[HSE06@PBE] Mg3P2 (Pn-3m), (111) surface, 6.9 Å film: electron affinity = 2.5 eV
[r2SCAN meta-GGA] Hf2 N2 O1 (No. 8) (remark: doubtful: it includes the strain energy of another functional's geometry): ΔH_f = -2.5 eV atom⁻¹